Al₃CoY₃Ge₂ (space group P6̄2m)
functional: r2SCAN meta-GGA
D(EF): 0.27 per eV per atom

AlMg₂La (space group Cmcm)
functional: r2SCAN meta-GGA
D(EF): 0.31 per eV per atom

PtPdV (space group Cmcm)
functional: r2SCAN meta-GGA
D(EF): 0.52 per eV per atom

Pd₃Sc₂Si₄ (space group Cmce)
functional: r2SCAN meta-GGA
D(EF): 0.42 per eV per atom

Pd₂TmGe (space group Pnma)
functional: r2SCAN meta-GGA
D(EF): 0.29 per eV per atom

InCu₃S₄ (space group Pmn2₁)
functional: r2SCAN meta-GGA
D(EF): 0.61 per eV per atom

Au₂AgCu (space group P4/mmm)
functional: r2SCAN meta-GGA
D(EF): 0.27 per eV per atom

MoNb₃Ta₆ (space group P2₁/m)
functional: r2SCAN meta-GGA
D(EF): 1.15 per eV per atom

SnSc₄GeC (space group Cmcm)
functional: r2SCAN meta-GGA
D(EF): 0.074 per eV per atom

RhRuLaAs₂ (space group I4̄m2)
functional: r2SCAN meta-GGA
D(EF): 0.42 per eV per atom

NbMo (space group Pm-3m)
functional: r2SCAN meta-GGA
D(EF): 0.55 per eV per atom

SnNi₂Ce₂ (space group Immm)
functional: r2SCAN meta-GGA
D(EF): 1.20 per eV per atom

Ni₃Zr₂Si₅ (space group Ibam)
functional: r2SCAN meta-GGA
D(EF): 0.23 per eV per atom

RhFeCa₂O₆ (space group P1̄)
functional: r2SCAN+U
D(EF): 0.32 per eV per atom

Zr₅Sb (space group C2/m)
functional: r2SCAN meta-GGA
D(EF): 0.97 per eV per atom

CaMgRh (space group Pnma)
functional: r2SCAN meta-GGA
D(EF): 0.37 per eV per atom